First-principles data

molybdenum (211) surface, bare before adsorption, with 8.3 × 10¹⁴ Br atoms/cm² adsorbed, periodic surface cell, 0.97 nm² in area by RPBE//r²SCAN+rVV10 (remark: r2SCAN+rVV10 missed its lab check on level shifts; r2SCAN+rVV10's magnetism here may be an artefact) => work function (WF) 4.50 eV, work function change relative to the unmodified surface 0.57 eV
Ru(acac)(CO)2* → Ru(CO)2* + acac* on Ru(10-15), acac: acetylacetonate by r²SCAN+rVV10//rev-vdW-DF2 (remark: the same calculation in rev-vdW-DF2 missed its lab check; the barrier may be too low, as DFT didn't follow the whole path) => reaction barrier measured from the adsorbed reactant 0.43 eV
an extra Pt atom in fluorosilicate glass (SiOF) with 7% F, Fermi level at mid-gap by DD-PBE0 on r²SCAN geometries (remark: not checked against measurements; the glass is a bond-switching model) => minimum-energy charge state q 1 e
the aqueous oxidation of the Si-H bond of SiF3-H by H2O2 with HCl, 3 further explicit waters, etchant at 1 mol/L, its parts already together, multistep oxidation by LC-ωPBE-D3(BJ)/SMD//B3LYP-D4 (remark: this method missed its lab check; in ωB97M-V/SMD it lies below a neighboring minimum, so is no barrier from that side) => Gibbs free energy difference ΔG at 25 °C of transition state 1 (Si-O formation accompanied by H transfer) with respect to the sum of the isolated reactants 37.3 kJ/mol
monoclinic HfO2 [P2_1/c], H in an interstitial position next to a vacant O site (H(i)–Va(O)), 3-fold Hf-coordinated O site, mean distance 2.08 Å, total magnetic moment 0 μB for q = +1 and 1 μB for q = 0 by DD-r²SCAN (remark: one charge is never the lowest (negative U)) => (+/0) charge transition level above the VBM 5.79 eV, donor ionization energy (+/0) 0.79 eV
chlorinated α-Al2O3(0001), with 5.1 terminal Cl and 5.1 bridging OH per nm², C atom (in C4H13N2Si; bonded to 3 H and N; C-N 1.45 Å; one of 2 alike) of the adsorbed product of the step O-H* + SiH(NMe2)3 → O-SiH(NMe2)2* + HNMe2, coverage 0.73 per nm² by r²SCAN on r²SCAN+rVV10 geometries (remark: the product may have lower forms) => atoms-in-molecules (AIM) charge on C in the ground state 0.37 e, final-state partial charge on C from Bader analysis, including the charge of the core hole -0.76 e, increase in the adsorbate's Bader electron population with the core hole (an overestimate of the charge transfer) 0.12, range (max − min) of C 1s shifts over like atoms in the initial-state approximation 0.08 eV
c-Si, Si self-interstitial next to Ge on a lattice site (Si(i)–Ge(Si)), net spin moment: 0 μB for charge +2, 1 μB for charge +1 by r2SCAN (remark: one charge is never the lowest (negative U); such barriers missed their lab check, and real ones can be far lower) => classical barrier for hole capture at charge state +1 (configuration-coordinate diagram) 0.00 eV
RuO2 [P42/mnm], Ar migration by the interstitial mechanism by r²SCAN+rVV10 on rescaled r²SCAN geometries (remark: not checked against measurements; run without spin, though r2SCAN would give the crystal moments; the small cell strains the interstitial, raising its energy; reaching this path from the most stable site may cost more) => migration barrier for 3D diffusion without ZPE correction 1.30 eV, activation energy for three-dimensional migration including r2SCAN zero-point energy 1.29 eV
Pt [Fm-3m], {100}-microfaceted close-packed step (A step) on the (111) surface, vicinal model: unreconstructed (335), single-height steps, terrace width = 8.8 Å by PBEsol (remark: the same calculation in r2SCAN+rVV10 missed its lab check) => ledge formation energy per edge repeat unit 383 meV, E_step per unit length 138.2 meV/Å
tetragonal SrTiO3, vacant Ti site (Va(Ti)), total magnetic moment 0 μB for q = -2 and 1 μB for q = -3, metastable configuration at q = -2 by HSE06 (remark: one charge is never the lowest (negative U); depends on the cell's size; may include a distortion of the host itself; from an extrapolated curve; such values missed their lab check) => E_rel (q = -2, from the q = -3 geometry) 3.50 eV, E_rel (q = -3, from the q = -2 geometry) 4.04 eV
In-Zn-O in the amorphous phase (In:Zn at. ratio 2:1), O atom (bonded to 1 In and 2 Zn; to 1 In and 3 Zn without the defect; 3.58 Å from the defect) at interstitial H (charge +1; as a hydroxyl; nearest metals In at 2.6 Å, In at 2.7 Å, In at 3.0 Å, In at 3.1 Å and In at 3.1 Å) by LAK on r²SCAN geometries (remark: such values missed their lab check; a learned potential made the glass; includes a lasting rearrangement of the glass) => electric quadrupole coupling constant C_Q of the O-17 nucleus 3.06 MHz
the third intermediate in the aqueous cleavage of the Si-Si bond of SiF3-SiH2OH (a cluster model of silicon) by HF2⁻, 3 further explicit waters, etchant at 1 mol/L, associative path; at this point: with the bond broken and a new group on the center by B3LYP-D4/C-PCM => Si–Si distance to the leaving group 4.714 Å
F_O defect in amorphous Ga2O3, in place of an O atom that had three Ga nearest neighbors at 1.82, 1.87 and 2.16 Å by HSE06 (remark: a learned potential made the glass; not checked against measurements; one site in one model) => Fermi level, counted upwards from the conduction band minimum, at which the ion takes two electrons and parts into a neutral O vacancy and a distant ion (charge +1) -0.10 eV
wurtzite GaN, As on the N site next to As on the N site (As(N)–As(N)), net spin moment: 0 μB for charge +2, 1 μB for charge +1 by r²SCAN + one-dimensional multiphonon theory with HSE06 coupling (remark: depends on where the coupling is taken; such values missed their lab check badly, and real capture can be far faster) => hole-capture cross section of the +1 charge state at 300 K, direct multiphonon process 2.4e-16 cm²
InGaZnO4:Pb (R3m) at a doping concentration of 7.7×10²⁰ cm⁻³ (6.25% of In replaced), crystal with separate Ga and Zn layers, neutral dopants in a periodic supercell, undoped r2SCAN lattice parameters, without SOC by r2SCAN (remark: not checked against measurements; its carriers are neither clearly free nor bound) => change in VBM energy due to doping, with the host atom cores as reference 0.004 eV, VBM spectral weight 99 %, atom-projected weight of Pb at the valence band edge E_V 0.0 %, energy of the minority-spin valence band edge relative to the majority-spin edge 0.004 eV
shorted Hf0.5Zr0.5O2-based FeCAP (Pca21 phase, (001) orientation) with Rh(001) electrodes, t_FE = 8 cation layers, ordered alloy, Rh (FCC) strained to match the FE, single domain, abrupt metal/FE interfaces, P = 0 for cubic fluorite by r²SCAN+rVV10 (remark: the same calculation in HSE06 missed its lab check; the electrode is strained by up to 6.2%; an electrode reconstructed) => electron barrier Φ_e at the interface with negative bound polarization charge 2.15 eV, electron Schottky barrier height with polarization pointing toward the interface 2.82 eV, hole Schottky barrier height with polarization pointing away from the interface 2.46 eV, E_F − E_V at the interface that the polarisation points towards 1.78 eV